DFT results

| Crystal | Functional | Remark | ΔE_seg (reference: most stable solute site in bulk Ir, negative = segregation favored) [eV] |
|---|---|---|---|
| grain boundary diffusion of F along the Σ3(111)[1-10] symmetric tilt boundary of fcc Ir | DFT-r2SCAN | this method missed its lab check | -0.27 |